First-principles data

## Mg4HfSiO8 (C2/m), uniaxial [010] strain of +1%
PBE results
calculated E_g: 3.32 eV

## Si2CN4 (Aea2), biaxially strained by +1.2% in the (001) plane
PW91 results
calculated E_g: 4.10 eV

## NaLi2H3 (P-3m1), uniaxial [11-20] strain of -1%
GW (G0W0 from PBE) results
calculated E_g: 5.81 eV

## PbGe2Si3N8 (Pm)
PBEsol results
calculated E_g: 1.31 eV

## PbMg2SSe2 (P-3m1), on the lattice of PbCd2SSe2
PBE results
calculated E_g: 1.22 eV

## NiAs-type MoN (P63/mmc), uniaxial [0001] strain of +0.75%
LDA results
calculated E_g: 0.00 eV
observed: unstrained MoN (hexagonal, ordered, P63mc): band gap = 0 eV (a metal, no gap)

## MgZnSe2 (R3m)
LDA results
calculated E_g: 1.31 eV

## Mg5In (P-62m), biaxially strained by +2.4% in the (0001) plane
revPBE+D3(BJ)+SOC results
calculated E_g: 0.00 eV

## Co2Ni2SiGe (P3m1)
SCAN results
calculated E_g: 0.00 eV

## wurtzite GaN (P63mc), +0.75% biaxial strain in the (0001) plane
HSE06@PBE results
calculated E_g: 3.13 eV
observed: unstrained GaN (wurtzite, P63mc): band gap = 3.45 eV (298 K)

## Co5Pt3Pd2 (P2/m), no spin
rSCAN results
calculated E_g: 0.00 eV

## Cu2InAlO4 (C2/m)
LDA results
calculated E_g: 1.08 eV

## AuO2 (P42/mnm)
WC results
calculated E_g: 0.00 eV

## SnGe3Se2Te2 (Pm), -3% biaxial strain in the (001) plane, other dimensions held
r2SCAN results
calculated E_g: 0.00 eV

## NbMoCN (P3m1), biaxially strained by +1.2% in the (0001) plane
AM05 results
calculated E_g: 0.00 eV

## Hf5SnN6 (C2/m)
revPBE results
calculated E_g: 0.00 eV